First-principles data

- α-quartz SiO2(0001) with 9.7 geminal silanols per nm², etch step (*O)2Si(OH)2 + HCOOH(g) → (*O)Si(OCHO)(OH)2 + *OH (HCOOH breaking the Si-O back bond), 1.44 nm² cell: r2SCAN+rVV10 (remark: charges from the smooth valence density) partial charge (Bader) on the reacting silicon at the transition state 3.21 e, partial charge (Bader) on the reacting hydrogen at the transition state 0.68 e